Calculated properties

r²SCAN, with independent particles gives cubic Zn7Fe (Fm-3m, No. 225) an extinction coefficient κ of the film at a wavelength of 193 nm of 2.10 and a Re(ñ) of the film at 193 nm of 0.49.

r²SCAN gives the (100) facet of tetragonal GaFe (P4/mmm, No. 123) an E_vac − EF of 4.0 eV.

isotropic Eliashberg theory in r²SCAN gives cubic InY3N (Pm-3m, No. 221) a superconducting transition temperature from isotropic Eliashberg theory of 0.0 K.

r²SCAN gives the (110) surface of Cu2CdBS3Br (Pmn21) a specific surface energy of 0.3 J m⁻².

r²SCAN predicts that L12 Fe3Ge has a magnetic moment per atom of 1.9 μB per atom. Measurements on Fe3Ge (Pm-3m) find a saturation moment per atom of 1.65 μB (cubic).

r²SCAN predicts that tetragonal Al10Ag3Na4Si4 (I4/mmm, No. 139) (spin-orbit: if heavy) has an electron-phonon resistivity at 300 K along the direction of highest conductivity of 17.55 micro-ohm cm, a ratio of the resistivity along the least conductive direction to that along the most conductive of 384.53, a phonon contribution to the resistivity at 77 K from Ziman's formula with the r2SCAN functional and any spin-orbit coupling (SOC) correction of 3.73 micro-ohm cm, a τ_Drude (300 K, r2SCAN, SOC-corrected where applicable) of 14.8 fs, a plasma energy ħω_p calculated with r2SCAN, including any SOC shift of 3.55 eV and a 300 K resistivity of 8-nm-wide square nanowires from r2SCAN, corrected for spin-orbit interaction where applicable of 33.2 micro-ohm cm.

r²SCANh gives trigonal Nb6ScLaO12 (P-31m, No. 162) a heat of formation of -3.0 eV/atom.

r²SCAN with the gap of HSE06, with independent particles gives LiNbO2 (P63/mmc) (gap: HSE06, wavelength: 288, period: 79, width: 24, height: 118) a Re(ñ) of the film at 288 nm of 3.15 and an extinction coefficient κ of the film at a wavelength of 288 nm of 1.68.

r²SCAN+rVV10 predicts that monoclinic Sb5Se5S2 (C2/m, No. 12) has a current spin polarization (I_maj − I_min)/(I_maj + I_min) of 0.00 %, a √⟨v_F²⟩ of 6.63 10⁵ m/s, a minimum plasma frequency over all directions of 0.52 eV, a product of bulk resistivity and electron mean free path of 43.6 10⁻¹⁶ Ω m², a ρ × λ (best axis) of 21.2 10⁻¹⁶ Ω m² and a resistivity–mean free path product along the least favorable axis of 912.8 10⁻¹⁶ Ω m².

perturbation theory (r²SCAN) predicts that tetragonal ordered PtSe0.2S0.8 (P42/m, No. 84) (temperature: 600, bands: hse06, carriers: holes, doping: 19) has a high-frequency dielectric constant ε∞ used in the AMSET calculation of 13.1.

r²SCAN, from the optical spectrum predicts that rhombohedral InZn3Ge4O12 (R3, No. 146) has a free-carrier plasma frequency ωp of 2.41 eV.

r²SCAN predicts that the (10-2) facet of monoclinic SnPd3Mg6 (C2/c, No. 15) has a specific surface energy of 1.0 J m⁻².

r²SCAN+rVV10, harmonic gives AgTaI6 (R-3) (element: Ag) a one-dimensional root-mean-square displacement of silver at 298 K from dispersion-corrected r2SCAN of 0.215 Å.

r²SCAN+rVV10 predicts that rhombohedral Bi3Ir4Sb2S3 (R3, No. 146) has a calculated VBM–CBM gap of 0.0 eV.

r²SCAN predicts that tetragonal ZnPr2Sb4 (P-4m2, No. 115) has a heat of formation of -0.9 eV/atom.

Boltzmann equation in r²SCAN+rVV10 predicts that tetragonal Be4CdTe5 (I-4m2, No. 119) (temperature: 300) has a directionally averaged lattice thermal conductivity κL at 300 K from the r2SCAN phonon BTE of 10.92 W m⁻¹ K⁻¹, a lowest directional κL at 300 K (r2SCAN+vdW) of 5.25 W m⁻¹ K⁻¹, a maximum-to-minimum directional phonon thermal conductivity ratio at 300 K from vdW-corrected r²SCAN of 2.6, an average frequency-normalised phonon broadening at 300 K from r2SCAN including dispersion interactions of 0.6 % and a r2SCAN BTE coherent share of κ_lat at 300 K of 0.75 %.

r²SCAN+U gives orthorhombic V3Ni2CuCa2O12 (Iba2, No. 45) a shear modulus of 51 GPa and an elastic modulus (E) of 132 GPa.

r²SCAN gives the (2-1-13) facet of rhombohedral V3ON (R-3, No. 148) an E_vac − EF of 3.9 eV.

r²SCAN gives monoclinic ordered Ga0.5Al0.5F3 (C2/m, No. 12) a theoretical density of 3.41 g cm⁻³, a formation energy ΔEcp relative to the most competing phases of 14 meV/atom and a cohesive energy of 4.84 eV/atom.

HSE06 gives BiInSi2Te6 (R3) a calculated VBM–CBM gap of 1.3 eV.

r²SCAN predicts that the (321) facet of cubic Ag3Ge2Si3P6 (I-43m, No. 217) (remark: may be polar) has a specific surface energy of 1.1 J m⁻².

r²SCAN predicts that orthorhombic SnBeN2 (Pna21, No. 33) has a shear modulus of 104 GPa and an elastic modulus (E) of 258 GPa.

HSE06+D3 predicts that Ga16W2O24Se3S (Cm) has an average volume per atom of 12 Å^3/atom.

HSE06 predicts that orthorhombic NbCuAgCsTe4 (Ama2, No. 40) has a calculated VBM–CBM gap of 1.7 eV.